Simulation summary

Compound; Space group; Case; Method; Remark; Formation energy [eV]
YScN₂; R3m; neutral vacancy on the scandium sublattice (VSc) (site 2 of 4), 48-atom simulation cell, with respect to the elemental phases; mBEEF; doubtful: it includes the strain energy of another functional's geometry; 9.79